LDA predicts that Ba3MoS6 in C2/m has a calculated band gap of 0.0 eV.
B3LYP gives YAuOS in Cmme a calculated band gap of 1.7 eV.
HSE06 predicts that ZrPt4S7Se3 in P3m1 (remark: doubtful: the smearing may have much effect on the result) has a calculated band gap of 0.2 eV.
PBE0@PBE gives demicheleite-(Cl) (BiSCl) a calculated band gap of 3.2 eV. In the lab, it shows a band gap of 1.89 eV (SbSI type).
PBEsol predicts that CsNa2SbSe4 in I-42m (+0.8% uniaxial deformation along [100]) has a calculated band gap of 1.5 eV.
HSE06+D3(BJ) predicts that C3O2 in Cmce has a calculated band gap of 4.5 eV.
PBEsol predicts that Na2UO4 in Cmmm has a calculated band gap of 2.0 eV.
r2SCAN predicts that ZrFeRu4 in F-43m has a calculated band gap of 0.0 eV.